Simulation summary

With r2SCAN+rVV10, we obtain for a film of cubic CdTe(110) on cubic ScPtSb(110) a work of separation of 1.40 J/m², a shortest distance across of 2.78 Å and an interface dipole of -0.18 eV. With r2SCAN+rVV10, we obtain for a film of orthorhombic LaFeO$_{3}$(100) on cubic InAs(110) a work of separation of 0.75 J/m², a shortest distance across of 2.16 Å and an interface dipole of -0.03 eV. With r2SCAN+rVV10, we obtain for a film of orthorhombic MoO$_{3}$(100) on orthorhombic Al$_{2}$TiO$_{5}$(010) a work of separation of 0.25 J/m², a shortest distance across of 2.65 Å and an interface dipole of 0.01 eV. With r2SCAN+rVV10, we obtain for Sn(100) on Pb-ended PbTiO$_{3}$(100) (remark: this method failed a lab check: a work of adhesion's change between two substrates) a work of separation of 0.46 J/m², a work of adhesion (at most twice the metal's surface energy) of 0.46 J/m² and a contact angle of 103 degrees. With r2SCAN+rVV10, we obtain for a film of rhombohedral Sb(0001) on tetragonal Ba$_{4}$As$_{2}$O(001) (remark: this method failed a lab check: work of separation) a work of separation of 0.49 J/m². With r2SCAN+rVV10, we obtain for bilayer YGaI a work of separation of 0.237 J/m², a shear stiffness of 9.8 GPa/nm and a gap between the layers' outermost nuclei of 3.443 Å. With r2SCAN+rVV10, we obtain for a film of body-centered tetragonal In(110) on trigonal Si$_{3}$N$_{4}$(10$\bar{1}$0) (remark: this method failed a lab check: work of separation) a work of separation of 1.64 J/m². Calculations on Fm-3m LaN(100) on Fm-3m PbSe(100) with r2SCAN+rVV10 yield a work of separation of 0.74 J/m², a shortest distance across of 2.48 Å and an interface dipole of -1.42 eV. With r2SCAN+rVV10, we obtain for a film of β-Ta$_{2}$N(0001) on cubic Ir(111) a work of separation of 6.90 J/m², a shortest distance across of 2.48 Å and a contact potential of -0.75 eV. Calculations on P4/nmm BiOF(001) on P42/mnm MgF2(100) with r2SCAN+rVV10 yield a work of separation of 0.54 J/m², a shortest distance across of 1.99 Å and an interface dipole of -1.67 eV. Calculations on a film of tetragonal PbTiO$_{3}$(100) on tetragonal AlInP$_{2}$(100) [zincblende (110)] with r2SCAN+rVV10 yield a work of separation of 1.06 J/m², a shortest distance across of 1.84 Å and an interface dipole of -1.13 eV. Calculations on a film of tetragonal SrO$_{2}$(001) on tetragonal Ga$_{2}$AsP(001) [zincblende (100)] with r2SCAN+rVV10 yield a work of separation of 0.44 J/m², a shortest distance across of 2.08 Å and an interface dipole of -1.26 eV. Calculations on a film of orthorhombic Sb$_{2}$Se$_{3}$(101) on trigonal CaZn$_{2}$As$_{2}$(10$\bar{1}$1) with r2SCAN+rVV10 yield a work of separation of 0.45 J/m², a shortest distance across of 2.52 Å and an interface dipole of 0.53 eV. Calculations on Fd-3m NdMg2(110) on Pca21 HfO2(110) with r2SCAN+rVV10 (remark: this method failed a lab check: work of separation) yield a work of separation of 2.01 J/m². With r2SCAN+rVV10, we obtain for RuAl(110) on YAlO$_{3}$(001) (remark: this method failed a lab check: a work of adhesion's change between two substrates) a work of separation of 1.77 J/m², a work of adhesion (at most twice the metal's surface energy) of 1.77 J/m² and a contact angle of 110 degrees. Calculations on a film of cubic SnTe(100) on orthorhombic AlTaO$_{4}$(001) with r2SCAN+rVV10 yield a work of separation of 0.46 J/m², a shortest distance across of 2.40 Å and an interface dipole of -0.31 eV. Calculations on a film of tetragonal AlInAs$_{2}$(100) [zincblende (110)] on tetragonal Nd$_{2}$O$_{2}$Te(103) with r2SCAN+rVV10 yield a work of separation of 0.82 J/m², a shortest distance across of 1.80 Å and an interface dipole of 1.21 eV. Calculations on R-3m SrNiF6(11-20) on P3121 Te(10-10) with r2SCAN+rVV10 yield a work of separation of 0.49 J/m², a shortest distance across of 2.67 Å and an interface dipole of 2.45 eV. Calculations on Ag(001) on Pt$_{2}$Si(100) with r2SCAN+rVV10 yield a work of separation of 2.46 J/m², a work of adhesion (at most twice the metal's surface energy) of 2.46 J/m², a contact angle of 26 degrees and a spacing of 2.16 Å. Calculations on a film of hexagonal BN(0001) on trigonal Tm$_{2}$O$_{2}$S(0001) with r2SCAN+rVV10 yield a work of separation of 0.39 J/m², a shortest distance across of 2.97 Å and an interface dipole of -0.31 eV. Calculations on a film of rock-salt KF(100) on CsCl-type TlCl(100) with r2SCAN+rVV10 yield a work of separation of 0.20 J/m², a shortest distance across of 2.78 Å and an interface dipole of -0.29 eV. Calculations on a film of orthorhombic MoO$_{3}$(100) on tetragonal MgAs$_{4}$(100) with r2SCAN+rVV10 yield a work of separation of 0.88 J/m², a shortest distance across of 1.99 Å and an interface dipole of 2.40 eV. With r2SCAN+rVV10, we obtain for Imma NiFe2O4(100) [spinel (110)] on F-43m TiNiSn(110) a work of separation of 2.72 J/m², a shortest distance across of 1.80 Å and an interface dipole of 0.91 eV. Calculations on a film of monoclinic TiS$_{3}$(001) on hexagonal WS$_{2}$(0001) with r2SCAN+rVV10 yield a work of separation of 0.31 J/m², a shortest distance across of 3.40 Å and an interface dipole of 0.00 eV. With r2SCAN+rVV10, we obtain for a film of tetragonal InGaP$_{2}$(100) [zincblende (110)] on spinel ZnAl$_{2}$S$_{4}$(110) a work of separation of 0.65 J/m², a shortest distance across of 2.34 Å and an interface dipole of -0.03 eV. Calculations on Fm-3m MgO(100) on P42/mnm MnF2(110) with r2SCAN+rVV10 yield a work of separation of 1.05 J/m², a shortest distance across of 1.93 Å and an interface dipole of -1.60 eV. With r2SCAN+rVV10, we obtain for a film of tetragonal Nb$_{5}$Se$_{4}$(100) on cubic KBr(100) (remark: this method failed a lab check: work of separation) a work of separation of 0.19 J/m². Calculations on a film of monoclinic Pd$_{5}$B$_{2}$(100) on orthorhombic MgTi$_{2}$O$_{5}$(001) with r2SCAN+rVV10 (remark: this method failed a lab check: work of separation) yield a work of separation of 1.36 J/m². Calculations on I4/mmm HfH2(101) on F-43m AlSb(110) with r2SCAN+rVV10 (remark: this method failed a lab check: work of separation) yield a work of separation of 1.21 J/m². As measured, Cu on ZrO2 has a work of adhesion of 0.65 J/m² (liquid metal). Calculations on Cu(001) on tetragonal zirconia-structured ZrO$_{2}$(101) with r2SCAN+rVV10 (remark: this method failed a lab check: a work of adhesion's change between two substrates) yield a work of separation of 1.07 J/m², a work of adhesion (at most twice the metal's surface energy) of 1.07 J/m² and a contact angle of 118 degrees. Calculations on a film of hexagonal Hf(10$\bar{1}$0) on tetragonal CsAgO(100) with r2SCAN+rVV10 (remark: this method failed a lab check: work of separation) yield a work of separation of 2.16 J/m². Calculations on a film of orthorhombic CuTe(001) on InSe(0001) [P$\bar{6}$m2] with r2SCAN+rVV10 (remark: this method failed a lab check: work of separation) yield a work of separation of 0.24 J/m².